Calculated properties

Q: What does HSE06 on r²SCAN geometries give for a Zn atom (bonded to 4 O at 1.92 to 2.06 Å) in amorphous mixed oxide of indium, gallium and zinc in the atomic proportions 1:3:6 (undefected host, quenched structure no. 5) (remark: such values missed their lab check; a learned potential made the glass; the sign means little, as η is near 1)?
A: The C_Q (e²qQ/h) of ⁶⁷Zn is 14.9 MHz.

Q: What does HSE06 on r²SCAN geometries give for a Zn atom (bonded to 5 O at 2.00 to 2.21 Å) in amorphous Ga-Zn oxide (Ga:Zn = 1:5) (defect-free, quenched sample 3) (remark: such values missed their lab check; a learned potential made the glass)?
A: The C_Q (e²qQ/h) of ⁶⁷Zn is 16.6 MHz.

Task: estimate the HSE06 on r²SCAN geometries result for a Zn atom (bonded to 4 O at 1.91 to 2.11 Å) in amorphous Ga-Zn-O with Ga:Zn = 1:2 (undefected host, quenched structure no. 4) (remark: such values missed their lab check; a learned potential made the glass).
Answer: C_Q (e²qQ/h) of ⁶⁷Zn 24.7 MHz

Task: estimate the DFT (r2SCAN) result for a Zn atom (bonded to 5 O; 2.80 Å from the defect) at an O vacancy holding one H (charge +1; as H on metal; the missing O was bonded to 1 In and 2 Zn; nearest metals Zn at 1.9 Å, Zn at 2.0 Å, In at 2.3 Å, Zn at 2.8 Å and Zn at 3.1 Å) in amorphous mixed oxide of indium, gallium and zinc in the atomic proportions 5:1:6 (remark: such values missed their lab check; a learned potential made the glass; includes a lasting rearrangement of the glass; the sign means little, as η is near 1).
Answer: C_Q (e²qQ/h) of ⁶⁷Zn 22.9 MHz and η (EFG) 0.94

Q: What does HSE06 on r²SCAN geometries give for a Zn atom (bonded to 5 O at 2.00 to 2.37 Å) in amorphous mixed oxide of indium, gallium and zinc in the atomic proportions 2:1:3 (undefected host, quenched structure no. 7) (remark: such values missed their lab check; a learned potential made the glass)?
A: The C_Q (e²qQ/h) of ⁶⁷Zn is -16.7 MHz.

Task: estimate the LAK on r²SCAN geometries result for a Zn atom (bonded to 4 O; 3.85 Å from the defect) at an O vacancy (charge +2; the missing O was bonded to 2 Ga and 1 Zn; nearest metals Zn at 1.5 Å, Ga at 2.1 Å, Ga at 2.9 Å, Zn at 3.1 Å and Ga at 3.3 Å) in amorphous Ga-Zn oxide (Ga:Zn = 1:1) (remark: such values missed their lab check; a learned potential made the glass; includes a lasting rearrangement of the glass).
Answer: C_Q (e²qQ/h) of ⁶⁷Zn -28.5 MHz

Q: What does LAK on r²SCAN geometries give for a Zn atom (bonded to 3 O and 1 H; to 4 O without the defect; 1.43 Å from the defect) at an O vacancy holding one H (charge -1; as H on metal; the missing O was bonded to 1 Ga and 2 Zn; nearest metals Zn at 1.4 Å, Ga at 1.8 Å, Zn at 2.0 Å, Zn at 3.4 Å and In at 3.6 Å) in amorphous mixed oxide of indium, gallium and zinc in the atomic proportions 1:1:4 (remark: such values missed their lab check; a learned potential made the glass; it may ionize in a larger cell; metals trap two of the electrons, and in HSE06 such forms are almost never as stable as charge +1)?
A: The C_Q (e²qQ/h) of ⁶⁷Zn is 27.1 MHz.

Q: What does HSE06 on r²SCAN geometries give for a Zn atom (bonded to 4 O; 2.82 Å from the defect) at interstitial H (charge -1; as a hydroxyl; nearest metals Ga at 2.4 Å, Zn at 2.5 Å, In at 2.6 Å, Zn at 2.8 Å and Zn at 2.8 Å) in amorphous mixed oxide of indium, gallium and zinc in the atomic proportions 1:3:2 (remark: such values missed their lab check; a learned potential made the glass; metals trap two of the electrons, and in HSE06 such forms are almost never as stable as charge +1)?
A: The C_Q (e²qQ/h) of ⁶⁷Zn is 36.7 MHz.

Task: estimate the LAK on r²SCAN geometries result for a Zn atom (bonded to 3 O and 1 H; to 4 O without the defect; 1.78 Å from the defect) at an O vacancy holding one H (charge +1; as H on metal; the missing O was bonded to 1 In and 3 Zn; nearest metals Zn at 2.0 Å, Zn at 2.1 Å, In at 2.4 Å, Zn at 2.8 Å and Zn at 3.4 Å) in amorphous In-Zn oxide (In:Zn = 1:3) (remark: such values missed their lab check; a learned potential made the glass).
Answer: C_Q (e²qQ/h) of ⁶⁷Zn 51.8 MHz

Q: What does HSE06 on r²SCAN geometries give for a Zn atom (bonded to 4 O; 3.46 Å from the defect) at interstitial H (charge -1; as a hydroxyl; nearest metals Ga at 2.3 Å, Zn at 2.5 Å, In at 2.6 Å, In at 2.8 Å and Zn at 2.8 Å) in amorphous mixed oxide of indium, gallium and zinc in the atomic proportions 3:1:2 (remark: such values missed their lab check; a learned potential made the glass; it may ionize in a larger cell; metals trap two of the electrons, and in HSE06 such forms are almost never as stable as charge +1)?
A: The C_Q (e²qQ/h) of ⁶⁷Zn is 12.7 MHz.

Task: estimate the LAK on r²SCAN geometries result for a Zn atom (bonded to 5 O; 2.80 Å from the defect) at interstitial H (charge +1; as a hydroxyl; nearest metals Ga at 2.4 Å, Ga at 2.8 Å, Ga at 2.8 Å, Zn at 2.8 Å and Ga at 2.9 Å) in amorphous In-Ga-Zn oxide (In:Ga:Zn = 1:2:1) (remark: such values missed their lab check; a learned potential made the glass; includes a lasting rearrangement of the glass; the sign means little, as η is near 1).
Answer: C_Q (e²qQ/h) of ⁶⁷Zn 7.5 MHz

Task: estimate the DFT (r2SCAN) result for a Zn atom (bonded to 4 O; 3.87 Å from the defect) at an O vacancy holding two H (charge +2; as one H on metal and a hydroxyl; the missing O was bonded to 2 In, 1 Ga and 1 Zn; nearest metals In at 2.2 Å, Zn at 2.2 Å, In at 2.3 Å, Ga at 2.3 Å and In at 3.4 Å) in amorphous mixed oxide of indium, gallium and zinc in the atomic proportions 5:1:3 (remark: such values missed their lab check; a learned potential made the glass).
Answer: C_Q (e²qQ/h) of ⁶⁷Zn 27.7 MHz and η (EFG) 0.68

Q: What does HSE06 on r²SCAN geometries give for a Zn atom (bonded to 4 O; 3.96 Å from the defect) at an O vacancy holding two H (charge +2; as one H on metal and a hydroxyl; the missing O was bonded to 2 Ga and 1 Zn; nearest metals Ga at 1.8 Å, Ga at 1.9 Å, Zn at 3.2 Å, Ga at 3.4 Å and Ga at 3.5 Å) in amorphous Ga-Zn oxide (Ga:Zn = 2:1) (remark: such values missed their lab check; a learned potential made the glass)?
A: The C_Q (e²qQ/h) of ⁶⁷Zn is -16.3 MHz.

Q: What does DFT (r2SCAN) give for a Zn atom (bonded to 5 O at 1.97 to 2.31 Å) in amorphous mixed oxide of indium, gallium and zinc in the atomic proportions 1:1:2 (undefected host, quenched structure no. 8) (remark: such values missed their lab check; a learned potential made the glass)?
A: The C_Q (e²qQ/h) of ⁶⁷Zn is -19.1 MHz and the η (EFG) is 0.87.

Q: What does LAK on r²SCAN geometries give for a Zn atom (neighbours O at 1.88, 1.94, 1.97 and 2.07 Å; nearest metal Zn at 2.65 Å; 2.69 Å from the defect) at interstitial H (charge +1; as a hydroxyl; nearest metals Zn at 2.5 Å, In at 2.7 Å, Zn at 2.7 Å, In at 2.8 Å and Ga at 3.1 Å) in amorphous mixed oxide of indium, gallium and zinc in the atomic proportions 2:3:1 (remark: such values missed their lab check; a learned potential made the glass; includes a lasting rearrangement of the glass)?
A: The C_Q (e²qQ/h) of ⁶⁷Zn is 17.6 MHz and the η (EFG) is 0.19.

Task: estimate the LAK on r²SCAN geometries result for a Zn atom (bonded to 4 O; 3.19 Å from the defect) at an O vacancy holding one H (charge +1; as H on metal; the missing O was bonded to 1 In and 3 Zn; nearest metals Zn at 2.0 Å, Zn at 2.2 Å, In at 2.6 Å, Zn at 2.7 Å and Zn at 3.2 Å) in amorphous In-Zn-O with In:Zn = 1:5 (remark: such values missed their lab check; a learned potential made the glass).
Answer: C_Q (e²qQ/h) of ⁶⁷Zn 34.5 MHz

Q: What does HSE06 on r²SCAN geometries give for a Zn atom (bonded to 4 O; 3.85 Å from the defect) at an O vacancy holding one H (charge +1; as H on metal; the missing O was bonded to 1 In and 3 Zn; nearest metals Zn at 1.7 Å, In at 1.9 Å, Zn at 2.2 Å, Zn at 2.7 Å and In at 3.3 Å) in amorphous In-Zn-O with In:Zn = 1:2 (remark: such values missed their lab check; a learned potential made the glass; the sign means little, as η is near 1)?
A: The C_Q (e²qQ/h) of ⁶⁷Zn is 12.8 MHz.

Task: estimate the LAK on r²SCAN geometries result for a Zn atom (bonded to 4 O; 3.63 Å from the defect) at an O vacancy holding two H (charge 0; as two H on metals; the missing O was bonded to 4 In; nearest metals In at 1.7 Å, In at 2.4 Å, In at 2.4 Å, In at 2.8 Å and Zn at 3.7 Å) in amorphous In-Zn-O with In:Zn = 2:1 (remark: such values missed their lab check; a learned potential made the glass; includes a lasting rearrangement of the glass).
Answer: C_Q (e²qQ/h) of ⁶⁷Zn 29.9 MHz

Q: What does HSE06 on r²SCAN geometries give for a Zn atom (bonded to 4 O; 3.19 Å from the defect) at an O vacancy (charge +2; the missing O was bonded to 3 Ga; nearest metals Ga at 2.0 Å, Ga at 2.1 Å, Ga at 2.7 Å, Ga at 2.7 Å and Zn at 3.2 Å) in amorphous Ga-Zn-O with Ga:Zn = 5:1 (remark: such values missed their lab check; a learned potential made the glass)?
A: The C_Q (e²qQ/h) of ⁶⁷Zn is -28.1 MHz.

Task: estimate the HSE06 on r²SCAN geometries result for a Zn atom (bonded to 4 O; 2.47 Å from the defect) at interstitial H (charge -1; as a hydroxyl; nearest metals Zn at 2.4 Å, Zn at 2.5 Å, Zn at 2.8 Å, Zn at 2.8 Å and Zn at 2.8 Å) in amorphous In-Zn-O with In:Zn = 1:1 (remark: such values missed their lab check; a learned potential made the glass; it may ionize in a larger cell; metals trap two of the electrons, and in HSE06 such forms are almost never as stable as charge +1).
Answer: C_Q (e²qQ/h) of ⁶⁷Zn 25.0 MHz

Task: estimate the DFT (r2SCAN) result for a Zn atom (bonded to 4 O; 3.33 Å from the defect) at an O vacancy holding one H (charge -1; as H on metal; the missing O was bonded to 3 In; nearest metals In at 1.9 Å, In at 2.0 Å, In at 3.4 Å, In at 3.5 Å and Zn at 3.5 Å) in amorphous In-Zn-O with In:Zn = 5:1 (remark: such values missed their lab check; a learned potential made the glass; it may ionize in a larger cell; metals trap two of the electrons, and in HSE06 such forms are almost never as stable as charge +1).
Answer: C_Q (e²qQ/h) of ⁶⁷Zn 36.5 MHz and η (EFG) 0.15

Q: What does DFT (r2SCAN) give for a Zn atom (bonded to 5 O at 2.00 to 2.28 Å) in amorphous mixed oxide of indium, gallium and zinc in the atomic proportions 3:2:1 (undefected host, quenched structure no. 5) (remark: such values missed their lab check; a learned potential made the glass)?
A: The C_Q (e²qQ/h) of ⁶⁷Zn is 22.2 MHz and the η (EFG) is 0.20.